## MnRh2In in P4/mmm, +2% biaxial strain in the (001) plane, other dimensions held
PBEsol+DMFT results
computed E_gap: 0.00 eV

## Sn3N4 in No. 62
r²SCAN results
remark: without LO-TO splitting
highest-frequency Γ mode without LO–TO splitting: 751 cm^-1